{"compound": "Al3Cu", "space_group": "#12", "system": "Ga_Al (next to 8 Al and 4 Cu), 5.56% Ga", "method": "DFT (PBE)", "electronic DOS in a window of about ±0.4 eV centered on the Fermi energy [states/eV per atom]": 0.344}
{"compound": "TiMoS3Se", "space_group": "P3m1", "method": "rSCAN", "remark": "doubtful: the average over energy may be far from the value at the Fermi level itself, and can even change the other way", "electronic DOS in a window of about ±0.4 eV centered on the Fermi energy [states/eV per atom]": 0.167}
{"compound": "antifluorite dirhodium phosphide", "system": "Rh_P^{0}, 24-atom cell", "method": "DFT-LDA", "electronic DOS in a window of about ±0.4 eV centered on the Fermi energy [states/eV per atom]": 0.571}
{"compound": "NbZr3N4", "space_group": "#65", "system": "S_N (next to 1 Nb and 5 Zr), 1 in 16", "method": "DFT (PBEsol)", "electronic DOS in a window of about ±0.4 eV centered on the Fermi energy [states/eV per atom]": 0.362}
{"compound": "Z-phase CrNbN", "method": "r2SCAN meta-GGA", "electronic DOS in a window of about ±0.4 eV centered on the Fermi energy [states/eV per atom]": 0.376}
{"compound": "AlB2-type yttrium diboride", "space_group": "#191", "method": "r2SCAN meta-GGA", "electronic DOS in a window of about ±0.4 eV centered on the Fermi energy [states/eV per atom]": 0.291}
{"compound": "L12 Pd3Fe", "system": "Mn_Fe, 25% Mn", "method": "DFT (PBE)", "electronic DOS in a window of about ±0.4 eV centered on the Fermi energy [states/eV per atom]": 0.907, "near-EF spin polarization [%]": -36.78, "cell spin magnetic moment [Bohr magnetons]": 17.34, "largest local magnetic moment (spin contribution) [Bohr magnetons]": 3.898}
{"compound": "Pb2Si4C3Ge3", "space_group": "#8", "method": "PBEsol+D3(BJ)", "electronic DOS in a window of about ±0.4 eV centered on the Fermi energy [states/eV per atom]": 0.188}
{"compound": "Si2CGe", "space_group": "P3m1", "system": "neutral Si-on-C antisite, 36-atom cell", "method": "DFT (PBE)", "electronic DOS in a window of about ±0.4 eV centered on the Fermi energy [states/eV per atom]": 0.207}
{"compound": "Fe3WMo2Ge2", "space_group": "#25", "method": "rSCAN", "electronic DOS in a window of about ±0.4 eV centered on the Fermi energy [states/eV per atom]": 0.617, "near-EF spin polarization [%]": -5.50, "largest local magnetic moment (spin contribution) [Bohr magnetons]": 2.740}
{"compound": "Cu3Se2", "space_group": "Cmm2", "system": "I substituting for Se (8-fold site), 1 in 12", "method": "PBE+D3(BJ)", "electronic DOS in a window of about ±0.4 eV centered on the Fermi energy [states/eV per atom]": 0.452}
{"compound": "tistarite (titanium(III) oxide)", "method": "RPBE", "remark": "doubtful", "electronic DOS in a window of about ±0.4 eV centered on the Fermi energy [states/eV per atom]": 0.502}
{"compound": "MoN", "space_group": "P63/mmc", "system": "Bi substituting for Mo (site 1 of 2), 1 in 16", "method": "LAK", "electronic DOS in a window of about ±0.4 eV centered on the Fermi energy [states/eV per atom]": 0.370}
{"compound": "osbornite (titanium nitride)", "system": "V_Ti^{0}, 32-atom cell", "method": "TPSS", "electronic DOS in a window of about ±0.4 eV centered on the Fermi energy [states/eV per atom]": 0.406}
{"compound": "ordered Hf0.6Ti0.4Se1.2Te0.8", "space_group": "#156", "system": "V_Hf^{0} (site 2 of 3), 45-atom cell", "method": "PBE+D3(BJ)", "electronic DOS in a window of about ±0.4 eV centered on the Fermi energy [states/eV per atom]": 0.450}
{"compound": "PdGa5", "space_group": "I4/mcm", "system": "neutral Ga vacancy (9-fold site), 24-atom cell", "method": "DFT (PBE)", "remark": "doubtful", "electronic DOS in a window of about ±0.4 eV centered on the Fermi energy [states/eV per atom]": 0.306}
{"compound": "PtSSe", "space_group": "P3m1", "method": "r²SCAN+rVV10", "electronic DOS in a window of about ±0.4 eV centered on the Fermi energy [states/eV per atom]": 0.094}
{"compound": "Al2CuCo", "space_group": "#123", "method": "r2SCAN meta-GGA", "electronic DOS in a window of about ±0.4 eV centered on the Fermi energy [states/eV per atom]": 0.288, "near-EF spin polarization [%]": -2.33, "largest local magnetic moment (spin contribution) [Bohr magnetons]": 0.773}
{"compound": "MoTaSe4", "system": "nanosheet", "method": "DFT (PBE)", "remark": "doubtful", "electronic DOS in a window of about ±0.4 eV centered on the Fermi energy [states/eV per atom]": 0.510}
{"compound": "Al6NiPt3", "space_group": "#156", "system": "Pd_Pt (site 2 of 3), 1 in 9", "method": "DFT (PBEsol)", "electronic DOS in a window of about ±0.4 eV centered on the Fermi energy [states/eV per atom]": 0.221}
{"compound": "Si8CGe7", "space_group": "#38", "system": "As_Ge (site 2 of 4), 14.3% As", "method": "RPBE", "electronic DOS in a window of about ±0.4 eV centered on the Fermi energy [states/eV per atom]": 0.142}
{"compound": "ordered NiGa0.25Al0.75", "space_group": "#123", "system": "In_Al (site 1 of 2), 16.7% In", "method": "DFT (PBE)", "electronic DOS in a window of about ±0.4 eV centered on the Fermi energy [states/eV per atom]": 0.442}
{"compound": "Si6GeCSn4", "space_group": "#6", "system": "Al_Si (site 2 of 6), 16.7% Al", "method": "AM05", "electronic DOS in a window of about ±0.4 eV centered on the Fermi energy [states/eV per atom]": 0.223}
{"compound": "Ti", "space_group": "Fm-3m", "method": "DFT-LDA", "electronic DOS in a window of about ±0.4 eV centered on the Fermi energy [states/eV per atom]": 1.725}